Computed values

r²SCAN predicts that CaRhGe (space group P4/nmm) has a formation enthalpy of -0.8 eV atom⁻¹. r²SCAN predicts that As<sub>3</sub>Cu<sub>3</sub>La<sub>2</sub> (space group P6<sub>3</sub>22, No. 182) has a formation enthalpy of -0.8 eV atom⁻¹. r²SCAN predicts that K2BeO2 (space group P21/c) has a formation enthalpy of -2.0 eV atom⁻¹. PBE gives SiTiY (space group P4/nmm, No. 129) a formation enthalpy of -0.7 eV atom⁻¹. r²SCAN predicts that CdNi<sub>2</sub>Tb<sub>2</sub> (space group P4/mbm, No. 127) has a formation enthalpy of -0.4 eV atom⁻¹. r²SCAN gives Ga<sub>2</sub>LaNi (space group Cmmm, No. 65) a formation enthalpy of -0.7 eV atom⁻¹. r²SCAN+rVV10 gives BO<sub>2</sub>Tl (space group Cmc2<sub>1</sub>, No. 36) a formation enthalpy of -1.9 eV atom⁻¹. r²SCAN predicts that Ge<sub>2</sub>MgO<sub>7</sub>Pb<sub>2</sub> (space group P-42<sub>1</sub>m, No. 113) has a formation enthalpy of -1.9 eV atom⁻¹. r²SCAN+rVV10 gives Ba<sub>3</sub>F<sub>2</sub>Se<sub>2</sub> (space group R-3m, No. 166) a formation enthalpy of -3.2 eV atom⁻¹. r²SCAN+rVV10 predicts that rock-salt LaTe (space group Fm-3m, No. 225) has a formation enthalpy of -1.8 eV atom⁻¹. Measurements on it find a formation enthalpy of -279.2 kJ/mol (298 K, Knudsen effusion mass spectrometry). r²SCAN+rVV10 predicts that full-Heusler BiPd<sub>2</sub>Y has a formation enthalpy of -0.8 eV atom⁻¹. r²SCAN predicts that Al<sub>3</sub>CoO<sub>6</sub> (space group P2, No. 3) has a formation enthalpy of -2.8 eV atom⁻¹.